* solid HfF4 [C2/c], etch reaction HfF4(s) + 3 Hdmae(g) → HfF(dmae)3(g) + 3 HF(g) (dmae = 2-dimethylaminoethoxide): RPBE//r2SCAN+rVV10 (remark: only r2SCAN+rVV10 has a lab check's verdict) overall reaction energy per atom removed 2.10 eV
* amorphous SiO2 with 4.1 OH/nm², band of the bend of OH bonded to Si (mixed with the motion of the slab's own bonds; the 3rd highest in wavenumber of 3 such; one mode per cell) at the reacting site after the step O-H* + O-MoCl4* → (O)2MoCl3* + HCl (earlier: MoCl5 binds at O-H and loses Cl as HCl), 1.5 nm² cell: rev-vdW-DF2 (remark: such values missed their lab check in r2SCAN+rVV10; one small patch, and a learned potential made the glass; another conformer than in r2SCAN+rVV10; the product may have lower forms) harmonic wavenumber 869 cm-1